First-principles data

According to DFT (r2SCAN), the (0001) surface of SnO2 (P3121) (10.6 Å film) has an electron affinity of 5.33 eV. In the lab, SnO2 (P42/mnm) shows an electron affinity of 5 eV. According to DFT (PBEsol), the (110) surface of GeSiO4 (C2221) (15.2 Å film) has an electron affinity of 4.41 eV.